Simulation summary

Calculations on single Sr atom on S-deficient freestanding monolayer 1H-WS2, two neighbouring S atoms removed from the top surface with HSE06+rVV10 on r²SCAN+rVV10 geometries (remark: the same calculation in r2SCAN+rVV10 missed its lab check) yield an adsorption energy at the most stable site, relative to the isolated atom (positive = bound) of 4.03 eV, an energy at the penetration transition state, referenced to the free atom of 5.02 eV, a ΔE at the most stable site, relative to an adatom on the defect-free sheet of -2.98 eV and an ETS for penetration vs. adatom on the pristine sheet of 6.07 eV.
Calculations on one Zr atom on free-standing graphene with a 555-777 divacancy with rev-vdW-DF2 on r²SCAN+rVV10 geometries (remark: the same calculation in r2SCAN+rVV10 missed its lab check; a lower state that displaces an atom of the sheet isn't counted) yield an adsorption energy at the most stable site, relative to the isolated atom (positive = bound) of 4.31 eV and a ΔE at the most stable site, relative to an adatom on the defect-free sheet of -2.15 eV.
With RPBE on rescaled r²SCAN geometries, we obtain for the Zn_Cu + H_i defect complex in Cu [Fm-3m] (108-site supercell, 2.03 Å apart, sharing 4 host neighbours, H beside 5 Cu) (remark: not checked against measurements) a binding energy of the complex (positive if association is favoured) of -0.117 eV.
Calculations on the As–O complex, with As substituting for Si and O sitting off-center in the Ni vacancy, in NiSi [Pnma] (MnP type structure, 96-site supercell, 2.91 Å apart, on lattice sites 2.26 Å apart, sharing no host neighbours, O beside 3 Si) with PBEsol on rescaled r²SCAN geometries (remark: not checked against measurements; may include binding to the vacancy beside O) yield a binding energy of the complex (positive if association is favoured) of 0.495 eV.
Calculations on the F_Ir–O_Ir defect pair, with both F and O off-center, in Ir [Fm-3m] (108-site supercell) with DFT (r2SCAN) (remark: this method missed its lab check on indium's pairs in Cu and Ag; may include binding to the vacancies beside the guests; the two sharing one site, which wasn't tried, may be lower; the interaction reaches far, so further shells and periodic images may matter) yield an E_bind for the most energetically favourable geometry found (positive if bound) of 1.489 eV.
With RPBE-D3(0) on r²SCAN+rVV10 geometries, we obtain for atomic selenium (one atom) on free-standing pristine ML 1H-WS2 (remark: barely checked against measurements) an adsorption energy at the most favorable site (isolated-atom reference, positive if exothermic) of 1.39 eV.
With RPBE on rescaled r²SCAN geometries, we obtain for the C_i-N_i defect pair in RuAl [Pm-3m] (CsCl type structure, 108-site supercell, 3.02 Å apart, sharing 2 host neighbours, C beside 2 Al and 4 Ru, N beside 2 Al and 4 Ru) (remark: not checked against measurements) a binding energy of the complex (positive if association is favoured) of -0.119 eV.
Calculations on the W_Mo + N_i defect complex in Mo [Im-3m] (108-site supercell, 1.94 Å apart, sharing 4 host neighbours, N beside 5 Mo) with DFT (r2SCAN) (remark: not checked against measurements) yield a binding energy of the complex (positive if association is favoured) of -0.106 eV.
With rev-vdW-DF2 on r²SCAN+rVV10 geometries, we obtain for single Al atom on suspended pristine single-layer 1H-WSe2, 4% biaxial tension applied (remark: the same calculation in r2SCAN+rVV10 missed its lab check; at its deepest site the atom has taken the place of one W, which it pushed off) an adsorption energy at the most stable site, relative to the isolated atom (positive = bound) of 1.14 eV.
Calculations on the Si–O complex, with Si substituting for Al and O sitting off-center in the Ni vacancy, in NiAl [Pm-3m] (CsCl type structure, 108-site supercell, 2.63 Å apart, on lattice sites 2.48 Å apart, sharing 1 host neighbour, O beside 3 Al and 1 Ni) with DFT (r2SCAN) (remark: not checked against measurements; may include binding to the vacancy beside O) yield a binding energy of the complex (positive if association is favoured) of -0.271 eV.
With RPBE on r²SCAN+rVV10 geometries, we obtain for one Zr atom on free-standing monolayer 1H-WS2 with two neighbouring empty S columns (remark: the same calculation in r2SCAN+rVV10 missed its lab check; a lower state that displaces an atom of the sheet isn't counted) an adsorption energy at the most stable site, relative to the isolated atom (positive = bound) of 5.67 eV and a ΔE at the most stable site, relative to an adatom on the defect-free sheet of -3.92 eV.
With HSE06+rVV10 on r²SCAN+rVV10 geometries, we obtain for single Ta adatom on a free-standing pristine 1T-SnS2 monolayer (remark: the same calculation in r2SCAN+rVV10 missed its lab check; a lower state that displaces an atom of the sheet isn't counted) an adsorption energy at the most stable site, relative to the isolated atom (positive = bound) of 6.99 eV.
With RPBE on rescaled r²SCAN geometries, we obtain for the Ru-O pair (Ru on Rh's site and interstitial O) in Rh [Fm-3m] (108-site supercell, 4.20 Å apart, sharing 1 host neighbour, O beside 4 Rh) (remark: not checked against measurements) a binding energy of the complex (positive if association is favoured) of 0.038 eV.
With rev-vdW-DF2 on r²SCAN+rVV10 geometries, we obtain for one Cs atom on free-standing graphene with a 555-777 divacancy (remark: the same calculation in r2SCAN+rVV10 missed its lab check) an adsorption energy at the most stable site, relative to the isolated atom (positive = bound) of 2.61 eV, an energy at the penetration transition state, referenced to the free atom of 11.39 eV, a ΔE at the most stable site, relative to an adatom on the defect-free sheet of -1.08 eV and an ETS for penetration vs. adatom on the pristine sheet of 12.92 eV.
With r²SCAN+rVV10, we obtain for one H atom on free-standing graphene with a divacancy rebuilt as three pentagons and three heptagons (remark: barely checked against measurements) an adsorption energy at the most favorable site (isolated-atom reference, positive if exothermic) of 2.65 eV, a relative energy at the most stable site, ½ H2 reference of -0.33 eV and a ΔE vs a pristine-sheet adatom (deepest site) of -1.80 eV.
With PBEsol on rescaled r²SCAN geometries, we obtain for the interstitial-substitutional H-S pair (S on the Ru site) in Ru [P6_3/mmc] (96-site supercell, 4.29 Å apart, sharing 1 host neighbour, H beside 6 Ru) (remark: not checked against measurements) a binding energy of the complex (positive if association is favoured) of -0.003 eV.